{"formula": "hexagonal ordered Mg0.75Cd0.25B2", "sg": "P6/mmm", "xc": "PBEsol", "polycrystalline transverse sound velocity [km/s]": 5.166, "Debye temperature (elastic) [K]": 795.7}
{"formula": "tetragonal ordered Ga0.2Al0.8N", "sg": "I4/m", "xc": "SevenNet-l3i5 (machine-learned potential)", "G_VRH [GPa]": 156.0, "VRH-averaged elastic modulus E [GPa]": 388.9, "C11 [GPa]": 416.9, "C12 [GPa]": 143.7, "C13 [GPa]": 203.6, "C33 [GPa]": 367.9}